First-principles data

Cr4SiB4 in P-4m2, No. 115; DFT-PBE; volume 8.7 Å³/atom
K15Gd2Bi3 in P-3m1, No. 164; DFT-r2SCAN; largest atomic moment 7.07 μB; magnetisation 0.13 T; size of the spin polarisation at Fermi level 1 %